DFT results

Formula; Symmetry; System; Functional; Remark; Result
W3Re; Immm; +3% uniaxial strain along [001]; DFT (r2SCAN); without LO-TO splitting; top optical phonon 191 cm⁻¹
Sr5NiV4O14; P1; -; DFT (r2SCAN); -; largest spin moment on one atom 1.660 μB